DFT results

The band of the antisymmetric deformation of CH3 bonded to Si (6 modes per cell) at the reacting site after the step N-H* + SiMe3(NMe2) → N-SiMe3* + HNMe2 on AlN(101̄0) fully covered with Al–NH₂ and N–H groups (one adsorbate per top-layer Al or N) (cell area 0.9 nm²) was studied in r2SCAN+rVV10 (remark: not checked against measurements; the product may have lower forms), where its infrared band strength per cell for out-of-plane polarisation equals 11 km/mol.

The band of the bend of SiH bonded to three Si (2 modes per cell) at the reacting site before the step Si-H* + AlMe3 → Si-AlMe2* + CH4 on Si(100)-(2×1)-H phase with all dimers doubly occupied as H–Si–Si–H (cell area 1.2 nm²) was studied in DFT (PBEsol) (remark: not checked against measurements), where its infrared band strength per cell for out-of-plane polarisation equals 0.2 km/mol.

The band of the rock of CH3 bonded to Si (mixed with the bend of NH bonded to two Si; the 3rd highest in wavenumber of 3 such; 2 modes per cell) at the reacting site after the step N-H* + SiMe3Cl → N-SiMe3* + HCl on β-Si3N4(0001) with 6.0 NH2 and 6.0 NH per nm² (1.5 nm² cell) was studied in DFT (PBEsol) (remark: not checked against measurements; the product may have lower forms; less sure, as it couples to atoms that were held), where its infrared band strength per cell for out-of-plane polarisation equals 1.1 km/mol.

Within DFT (PBEsol), the band of the O-H stretch of weakly hydrogen-bonded OH bonded to Si (one mode per cell) at the reacting site after the step O-HfCl3* + N2H4 → O-HfCl2(NHNH2)* + HCl (earlier: HfCl4 binds at O-H and loses Cl as HCl) on α-cristobalite SiO2(101) with 4.9 single silanols per nm² (1.6 nm² cell) (remark: not checked against measurements; the product may have lower forms) is found to have an infrared band strength per cell for out-of-plane polarisation of 130 km/mol.

The band of the C-N stretch of NH bonded to C and Hf (mixed with the bend of CH bonded to two C; one mode per cell) at the reacting site after the step OH* + aniline → NHPh* + H2O on hydroxylated monoclinic HfO2(-111), with 2.3 terminal OH and 2.3 bridging OH per nm² (1.3 nm² cell) was studied in rev-vdW-DF2 (remark: not checked against measurements; the product may have lower forms), where its infrared band strength per cell for out-of-plane polarisation equals 29 km/mol.

Within DFT (PBEsol), the band of the bend of OH bonded to two Al and Mo (2 modes per cell) at the reacting site after the step O-H* + O-MoF5* → (O)2MoF4* + HF (earlier: MoF6 binds at O-H and loses F as HF) on hydroxylated (0001) surface of α-Al₂O₃ at a bridging OH coverage of 15.3 nm⁻² (cell area 1.4 nm²) (remark: not checked against measurements; the product may have lower forms; less sure, as it couples to atoms that were held; rough, from few k-points) is found to have an infrared intensity per cell, sum of the two in-plane polarizations of 480 km/mol.

The band of the umbrella of CH3 bonded to Si (3 modes per cell) at the reacting site after the step O-H* + SiMe3(NMe2) → O-SiMe3* + HNMe2 on fully passivated Ge(100)-2×1 with one OH on each dimer atom along one side of the row and one H on each along the other (cell area 1.3 nm²) was studied in DFT (PBEsol) (remark: not checked against measurements; the product may have lower forms; rough, from few k-points), where its infrared intensity per cell, sum of the two in-plane polarizations equals 110 km/mol.